crystal; system; method; remark; ΔE relative to the polar Pca2_1 film [meV per formula unit]
nonpolar orthorhombic Pbcn polymorph of Hf₀.₅Zr₀.₅O₂ at an Sn cation fraction of 6.25%; εxx = εyy = +2% referred to the polar phase's (111) plane, this phase's own lowest-energy orientation, one SQS realization, Hf₁₅Zr₁₅Sn₂O₆₄; r²SCAN; not checked against measurements; 15.4
Hf₀.₅Zr₀.₅O₂ + 3.12 at.% Sr (cation basis), orthorhombic Pbca, antipolar, with 1.56% of O sites empty to balance the dopant charge; εxx = εyy = -1% referred to the polar phase's (001) plane, this phase's own lowest-energy orientation, one SQS realization, Zr₁₆Hf₁₅SrO₆₃; LDA; not checked against measurements; -18.8
HfO₂ + 12.5 at.% La (cation basis), orthorhombic Pbca, antipolar, with 3.12% of O sites empty to balance the dopant charge; εxx = εyy = 0% referred to the polar phase's (001) plane, this phase's own lowest-energy orientation, one SQS realization, Hf₂₈La₄O₆₂; GGA-PBEsol; not checked against measurements; 0.5
monoclinic P21/c HfO₂ with 6.25% cation-site Nd doping and 1.56% of O sites vacant for charge compensation; εxx = εyy = -2% referred to the polar phase's (001) plane, this phase's own lowest-energy orientation, one SQS realization, Hf₃₀Nd₂O₆₃; HSE06 on r2SCAN+rVV10 geometries; not checked against measurements; -30.2
P21/c-ZrO₂; epitaxially strained to the (101) plane of the polar phase at -2% biaxial strain, in its own lowest-energy orientation; GGA-PBEsol; "not checked against measurements; the monoclinic phase is strongly distorted"; 23.2
monoclinic (P21/c) Hf0.5Zr0.5O2 with Ce on 12.5% of the cation sites; clamped to the polar phase's (001) plane at -2% biaxial strain, in its own lowest orientation, one quasi-random Hf14Zr14Ce4O64 cell; GGA-PBEsol; "not checked against measurements; the monoclinic phase is strongly distorted"; -15.6
ZrO₂ in the tetragonal P42/nmc phase with 12.5% titanium substitution on the cation sublattice; εxx = εyy = -2% referred to the polar phase's (001) plane, this phase's own lowest-energy orientation, one SQS realization, Zr₂₈Ti₄O₆₄; HSE06 on r2SCAN+rVV10 geometries; the same calculation in r2SCAN+rVV10 missed its lab check; 6.9
Be-doped, O-deficient tetragonal HfO₂ (P42/nmc) with Be on 3.12% of cation sites and compensating vacancies on 1.56% of O sites; εxx = εyy = -2% referred to the polar phase's (111) plane, this phase's own lowest-energy orientation, one SQS realization, Hf₃₁BeO₆₃; LDA; "the same calculation in r2SCAN+rVV10 missed its lab check; the tetragonal cell is distorted, and is tetragonal only on average"; -12.9
sub-stoichiometric tetragonal HfO₂ (P42/nmc) with 3.12% uncompensated vacancies on O sites; Hf₃₂O₆₂ supercell in its lowest-energy orientation, clamped to the +2% biaxially strained (111) plane of the polar phase; GGA-PBEsol; "the same calculation in r2SCAN+rVV10 missed its lab check; the tetragonal cell is distorted, and is tetragonal only on average"; 46.3
Hf₀.₅Zr₀.₅O₂ + 6.25 at.% Ba (cation basis), orthorhombic Pbca, antipolar, with 3.12% of O sites empty to balance the dopant charge; εxx = εyy = +2% referred to the polar phase's (001) plane, this phase's own lowest-energy orientation, one SQS realization, Hf₁₅Zr₁₅Ba₂O₆₂; HSE06 on r2SCAN+rVV10 geometries; not checked against measurements; -27.7
monoclinic P21/c HfO₂ with 12.5% cation-site Al doping and 3.12% of O sites vacant for charge compensation; εxx = εyy = 0% referred to the polar phase's (001) plane, this phase's own lowest-energy orientation, one SQS realization, Hf₂₈Al₄O₆₂; GGA-PBEsol; "not checked against measurements; a more distorted form of the stress-free polar phase is lower"; -61.4
HfO₂:Ce (Pca2₁, Ce on 6.25% of cation sites); εxx = εyy = +3% referred to the polar phase's (001) plane, this phase's own lowest-energy orientation, one SQS realization, Hf₃₀Ce₂O₆₄; GGA-PBEsol; not checked against measurements; -20.8
antipolar orthorhombic (Pbca) ZrO2 with Al on 12.5% of the cation sites and compensating vacancies on 3.12% of the O sites; clamped to the polar phase's (111) plane at +2% biaxial strain, in its own lowest orientation, one quasi-random Zr28Al4O62 cell; HSE06 on r2SCAN+rVV10 geometries; "not checked against measurements; the polar phase is strongly distorted; the antipolar phase is strongly distorted"; 39.0
polar Pca2₁ phase of HfO₂ with 6.25 cat.% Sr and compensating vacancies on 3.12% of O sites; εxx = εyy = -2% referred to the polar phase's (111) plane, this phase's own lowest-energy orientation, one SQS realization, Hf₃₀Sr₂O₆₂; r²SCAN; not checked against measurements; 0.0
polar Pca2₁ phase of ZrO₂ with 12.5 cat.% Gd and compensating vacancies on 3.12% of O sites; εxx = εyy = +2% referred to the polar phase's (001) plane, this phase's own lowest-energy orientation, one SQS realization, Zr₂₈Gd₄O₆₂; r²SCAN; "not checked against measurements; a more distorted form of the stress-free polar phase is lower"; -16.5
polar Pca2₁ phase of HfO₂ with 6.25 cat.% Mg and compensating vacancies on 3.12% of O sites; εxx = εyy = 0% referred to the polar phase's (111) plane, this phase's own lowest-energy orientation, one SQS realization, Hf₃₀Mg₂O₆₂; HSE06 on r2SCAN+rVV10 geometries; not checked against measurements; 0.0